Computed values

When F₆MnPt [R3̄] (+1% uniaxial strain along [11-20]) is calculated with hybrid DFT (HSE06), the calculated band gap is 3.8 eV.

We ran MACE-MPA-0 (machine-learned potential) on In₂Te [R3̄m] (at 6 GPa) (remark: without LO-TO splitting) and found that its highest zone-center phonon is 144 cm⁻¹.

We ran rVV10 on HfPt₄Se₉Te [P3m1] (+2.4% biaxial strain in the (0001) plane, other dimensions held) and found that its lowest optical phonon at the zone centre (negative if imaginary) is 14.11 cm⁻¹.

We ran DFT-PBEsol on AgInPt₂ [P4/mmm] and found that its volume is 16 Å³ per atom.

We ran DFT (r2SCAN) on B2Al4AsSb5 [P3m1] (+4.5% shear strain between [0001] and [1-100]) and found that its mean distance to the nearest neighbour is 2.433 Å, its shortest distance from As to its first shell of neighbours is 2.458 Å and its longest distance from As to its first shell of neighbours is 2.505 Å.

We ran r2SCAN-L on BiNOSr₄ [I4mm] and found that its hole mass (harmonic mean over directions) is 0.385 m_e.

When InSb-IV [Cmcm] (+1.2% uniaxial strain along [001]) is calculated with DFT (r2SCAN), the density of states within about 0.4 eV of the Fermi level is 0.379 states/eV per atom, the energy relative to the unstrained cell is 0.477 meV/atom and the uniaxial stress, positive in tension is 0.369 GPa.

We ran LC-ωPBE on As₄Ga₅In₂P₃ [R3m] and found that its volume is 22 Å³ per atom.

We ran DFT-PBEsol on CMoRuV [P3̄m1] and found that its elastic constant C33 is 511.2 GPa, its elastic constant C44 is 89.28 GPa, its Poisson's ratio (Hill average) is 0.315, its longitudinal speed of sound in a polycrystal is 6.912 km/s, its transverse speed of sound in a polycrystal is 3.596 km/s and its elastic Debye temperature is 525.2 K.

When AlNbO₆PbSr [F4̄3m] is calculated with WC (remark: doubtful: it includes the strain energy of another functional's geometry), the energy of mixing from Sr2AlNbO6 and Pb2AlNbO6 in the Fm-3m structure is -0.908 meV/atom.

When ordered Ge₀.₂₅Si₀.₇₅O₂ [P4̄] is calculated with hybrid DFT (HSE06), the calculated smallest direct gap is 7.132 eV.

We ran rVV10 on HfTe₂ [P6₃mc] (-1% biaxial strain in the (0001) plane) and found that its volume is 31 Å³ per atom.

When AsCaGe₂P [P2/m] is calculated with SCAN+rVV10 (remark: doubtful: it includes the strain energy of another functional's geometry), the energy of mixing from CaGe2P2 and CaGe2As2 in the R-3m structure is 4.715 meV/atom.

When CMo₂ [P3̄m1] is calculated with HSEsol, the calculated band gap is 0.0 eV. Measurements on CMo2 (hexagonal, L'3 type, P63/mmc) find a band gap of 0 eV (a metal, no gap).

When GeInSr [C2/m] is calculated with SevenNet-0 (machine-learned potential), the formation energy is -0.5 eV per atom.

We ran DFT-PBEsol on Cl₅Cs₂Tl [I4mm] and found that its electron effective mass is 0.61 electron masses.